First-principles data

Formula, Method, Remark, Result
I-42d AgInS2(101) on I-42d AgGaSe2(101), r2SCAN+rVV10 with HSE06 band edges, not checked against measurements, valence band offset ΔEv (positive if lower in AgGaSe₂) -0.35 eV; conduction band offset ΔEc (positive if lower in AgGaSe₂) -0.28 eV
WS₂(0001) (P6₃/mmc)/KAuO₂(001) (Pmmm) heterointerface, r2SCAN+rVV10 with HSE06 band edges, -, valence band offset ΔEv (positive if lower in KAuO₂) 0.08 eV; conduction band offset ΔEc (positive if lower in KAuO₂) -1.32 eV
"InAs(110) (F4̄3m)/CdSe(110) (F4̄3m) heterointerface, fit 2", HSE, this method missed its lab check, valence band offset ΔEv (positive if lower in CdSe) 0.92 eV; conduction band offset ΔEc (positive if lower in CdSe) -0.19 eV
Si₃Ge(112) (P4̄m2) [diamond structure (110)]/InAs(110) (F4̄3m) heterointerface, r2SCAN+rVV10 with HSE06 band edges, -, valence band offset ΔEv (positive if lower in InAs) 0.77 eV; conduction band offset ΔEc (positive if lower in InAs) 1.31 eV
BAs(110) (F4̄3m)/Al₂O₃(011̄2) (R3̄c) heterointerface, r2SCAN+rVV10 with HSE06 band edges, -, valence band offset ΔEv (positive if lower in Al₂O₃) 4.72 eV; conduction band offset ΔEc (positive if lower in Al₂O₃) -1.72 eV
PtO₂(010) (Pnnm)/Dy₂O₃(110) (Ia3̄) heterointerface, r2SCAN+rVV10 with HSE06 band edges, 4f levels left out, valence band offset ΔEv (positive if lower in Dy₂O₃) -0.25 eV; conduction band offset ΔEc (positive if lower in Dy₂O₃) -3.63 eV
Al₂O₃(100) (C2/m)/MnO₂(100) (P4₂/mnm) heterointerface, r2SCAN+rVV10 with HSE06 band edges, -, valence band offset ΔEv (positive if lower in MnO₂) -0.36 eV; conduction band offset ΔEc (positive if lower in MnO₂) 4.51 eV
Ba₃P₂O₈(0001) (R3̄m)/Ba₃V₂O₈(0001) (R3̄m) heterointerface, r2SCAN+rVV10 with HSE06 band edges, -, valence band offset ΔEv (positive if lower in Ba₃V₂O₈) 0.00 eV; conduction band offset ΔEc (positive if lower in Ba₃V₂O₈) 1.72 eV
In₂S₃(001) (I4₁/amd)/GaN(112̄0) (P6₃mc) heterointerface, r2SCAN+rVV10 with HSE06 band edges, -, valence band offset ΔEv (positive if lower in GaN) -0.68 eV; conduction band offset ΔEc (positive if lower in GaN) -1.95 eV
BaTiO₃(010) (Amm2)/ZnS(100) (F4̄3m) heterointerface, r2SCAN+rVV10 with HSE06 band edges, -, valence band offset ΔEv (positive if lower in ZnS) -1.10 eV; conduction band offset ΔEc (positive if lower in ZnS) -0.99 eV
AlInAs₂(112) (P4̄m2) [zincblende (110)]/BeTe(110) (F4̄3m) heterointerface, r2SCAN+rVV10, not checked against measurements, valence band offset ΔEv (positive if lower in BeTe) 0.08 eV; conduction band offset ΔEc (positive if lower in BeTe) -0.82 eV
Ga₂O₃(100) (C2/m)/Ba₂SnO₄(001) (I4/mmm) heterointerface, r2SCAN+rVV10 with HSE06 band edges, -, valence band offset ΔEv (positive if lower in Ba₂SnO₄) -0.89 eV; conduction band offset ΔEc (positive if lower in Ba₂SnO₄) -1.15 eV
GeO₂(101̄1) (P3₁21)/Bi₁₂GeO₂₀(100) (I23) heterointerface, r2SCAN+rVV10 with HSE06 band edges, -, valence band offset ΔEv (positive if lower in Bi₁₂GeO₂₀) -1.81 eV
SrCuAs(101̄0) (P6₃/mmc)/PrOCl(001) (P4/nmm) heterointerface, r2SCAN+rVV10 with HSE06 band edges, 4f levels left out, valence band offset ΔEv (positive if lower in PrOCl) 4.72 eV; conduction band offset ΔEc (positive if lower in PrOCl) -0.64 eV
TiS₂(0001) (P3̄m1)/MgF₂(110) (P4₂/mnm) heterointerface, r2SCAN+rVV10 with HSE06 band edges, -, valence band offset ΔEv (positive if lower in MgF₂) 5.11 eV; conduction band offset ΔEc (positive if lower in MgF₂) -3.91 eV
CdSe(112̄0) (P6₃mc)/HfO₂(010) (Pbca) heterointerface, r2SCAN+rVV10 with HSE06 band edges, -, valence band offset ΔEv (positive if lower in HfO₂) 2.41 eV; conduction band offset ΔEc (positive if lower in HfO₂) -2.15 eV